Computed values

Crystal; Symmetry; Method; net spin moment [μB/atom]
Sc2ZnAl; Fm-3m; r2SCAN+rVV10; 0.00
Sb₂S₃; Pnma; HSE06+D3; 0.00
TlAlF4; P4/mmm; rev-vdW-DF2; 0.00
ordered In₀.₅Ga₀.₅Se; R3m; HSE06+D3; 0.00
Sr₈HO₇; Fm3̄m; r2SCAN+rVV10; 0.00
Sc₆SiN₄; I4/mmm; DFT-PBEsol; 0.00
LiSnS; C2/m; DFT-r2SCAN; 0.00
cubic BaTiO₃; -; DFT-r2SCAN; 0.00
Al₂TiO₅; Pnnm; DFT-r2SCAN; 0.00
Na₃Ag₂AuS₃; Cmcm; DFT-r2SCAN; 0.00
Al₄SnSb₂Te; I4̄; r2SCAN+rVV10; 0.00
La16As2O16Te3Se2; Immm; r2SCAN+rVV10; 0.00
Zn₃V₂O₈; R3̄m; DFT-r2SCAN; 0.00
Fe₄Ni₃; P1̄; DFT-r2SCAN; 1.91
Sr2AlSn3; P3m1; DFT-r2SCAN; 0.00
K₂Hf₃O₆(O₂); P2₁/m; r2SCAN0; 0.00
Mg₃B₄; R3̄m; rev-vdW-DF2; 0.00
Na₂Ge₃P₃; C2/m; r2SCANh; 0.00
HgGaF₅; C2/c; DFT-r2SCAN; 0.00
Y₂SbTe₃; P4̄m2; r2SCAN+rVV10; 0.00
Pd₂Bi; P6₃/mmc; r2SCAN+rVV10; 0.00
(S₁₂)(CO₂); P1̄; HSE06+D3; 0.00
BaTa₂O₆; P3̄1m; r2SCANh; 0.00
K₃NaSn₄O₆; R3; r2SCAN+rVV10; 0.00